Calculated properties

With PET-OMat-S (machine-learned potential), we obtain for Zr<sub>2</sub>TaCo<sub>2</sub>Si<sub>3</sub> [Cmc2<sub>1</sub>] a bulk modulus K of 172 GPa.
Calculations on Li2GeO3 [Cmc21] (+1% biaxial strain in the (010) plane, other dimensions held) with DFT (PBE) yield a mean nearest-neighbour (NN) spacing of 1.832 Å, a d<sub>min</sub>(O–first shell) of 1.740 Å and a largest O–ligand distance in the first coordination shell of 1.981 Å.